Calculated properties

At the r2SCAN level, rhombohedral Ga₃B₂As₅ (space group R3m) shows a lattice constant a of 3.764 Å, a lattice constant c of 46.57 Å, a density of 5.278 g/cm³ and a mean distance to the nearest neighbour of 2.237 Å.

According to rVV10, triclinic seleninyl fluoride (space group P1) (under 3 GPa) has a lattice constant a of 3.582 Å, a lattice constant b of 4.365 Å, a lattice constant c of 4.484 Å, a density of 3.862 g/cm³, a mean distance to the nearest neighbour of 1.720 Å and a shortest distance from O to its first shell of neighbours of 1.619 Å.

At the r2SCAN level, tetragonal ordered Ga₀.₂Al₀.₈N (space group I4/m) (under 4 GPa) shows a lattice constant a of 6.415 Å, a lattice constant c of 4.054 Å, a density of 4.930 g/cm³, a mean distance to the nearest neighbour of 2.000 Å, a shortest distance from Ga to its first shell of neighbours of 2.027 Å and a longest distance from Ga to its first shell of neighbours of 2.072 Å.

At the r2SCAN level, monoclinic NbMoSi₄ (space group C2/m) (under 6 GPa) shows a lattice constant a of 8.561 Å, a lattice constant b of 3.194 Å, a lattice constant c of 6.431 Å, a density of 6.133 g/cm³, a mean distance to the nearest neighbour of 2.606 Å and a shortest distance from Nb to its first shell of neighbours of 2.644 Å.

According to r2SCAN, cubic PtGa (space group Pm-3m) has a lattice constant a of 3.097 Å, a density of 14.81 g/cm³, a mean distance to the nearest neighbour of 2.682 Å and a mean distance from Ga to its 8 nearest neighbours of 2.682 Å.

According to r2SCAN, MnAgF6 (space group R-3) has a lattice constant a of 5.036 Å, a lattice constant c of 13.91 Å, a density of 4.512 g/cm³ and a mean distance to the nearest neighbour of 1.860 Å.

At the r2SCAN level, monoclinic GaAl₃N₃As (space group Cm) (under 6 GPa) shows a lattice constant a of 12.14 Å, a lattice constant b of 3.294 Å, a lattice constant c of 5.721 Å, a density of 4.344 g/cm³, a mean distance to the nearest neighbour of 1.953 Å and a shortest distance from N to its first shell of neighbours of 1.877 Å.

At the r2SCAN+rVV10 level, monoclinic Pt₂SOTe₂ (space group Cm) shows a lattice constant a of 6.482 Å, a lattice constant b of 3.742 Å, a lattice constant c of 9.228 Å, a density of 10.29 g/cm³, a mean distance to the nearest neighbour of 2.470 Å and a mean distance from O to its 3 nearest neighbours of 2.351 Å.

At the r2SCAN level, monoclinic strontium orthogermanate (space group P2₁/m) (under 4 GPa) shows a lattice constant a of 5.608 Å, a lattice constant b of 5.673 Å, a lattice constant c of 6.927 Å, a density of 5.000 g/cm³, a mean distance to the nearest neighbour of 1.949 Å and a shortest distance from O to its first shell of neighbours of 1.745 Å.

At the r2SCAN level, orthorhombic Ti₂VSi₆ (space group C222) shows a lattice constant a of 4.635 Å, a lattice constant b of 8.072 Å, a lattice constant c of 6.472 Å, a density of 4.323 g/cm³ and a mean distance to the nearest neighbour of 2.520 Å.

At the r2SCAN level, hexagonal KAlSi (space group P6₃/mmc) shows a lattice constant a of 4.227 Å, a lattice constant c of 10.96 Å, a density of 1.844 g/cm³ and a mean distance to the nearest neighbour of 2.850 Å.

At the r2SCAN level, delafossite LaCuO2 (space group R-3m) shows a lattice constant a of 3.853 Å, a lattice constant c of 16.89 Å, a density of 5.380 g/cm³ and a mean distance to the nearest neighbour of 1.958 Å. When LaCuO2 (R-3m) is measured, a = 3.833, c = 17.092 Å (delafossite).

At the HSE06 level, trigonal K₂AgIrCl₆ (space group P-3m1) (-0.5% strain applied along the [1-100] axis) shows a lattice constant a of 6.955 Å, a lattice constant c of 6.881 Å, a density of 3.392 g/cm³, a mean distance to the nearest neighbour of 2.574 Å, a shortest distance from Cl to its first shell of neighbours of 2.354 Å and a longest distance from Cl to its first shell of neighbours of 2.354 Å.

According to r2SCAN, orthorhombic GaAlAsSb (space group Pmm2) (under biaxial strain of -1% in the (001) plane) has a lattice constant a of 4.143 Å, a lattice constant b of 4.148 Å, a lattice constant c of 5.969 Å, a density of 4.750 g/cm³, a mean distance to the nearest neighbour of 2.520 Å and a shortest distance from Ga to its first shell of neighbours of 2.498 Å.

According to r2SCAN, CdInSbTe (space group R3m) has a lattice constant a of 4.632 Å, a lattice constant c of 22.80 Å, a density of 5.605 g/cm³ and a mean distance to the nearest neighbour of 2.823 Å.

According to r2SCAN, tetragonal InAl₂P₃ (space group I-4m2) has a lattice constant a of 3.965 Å, a lattice constant c of 16.86 Å, a density of 3.280 g/cm³, a mean distance to the nearest neighbour of 2.404 Å, a shortest distance from Al to its first shell of neighbours of 2.377 Å and a longest distance from Al to its first shell of neighbours of 2.390 Å.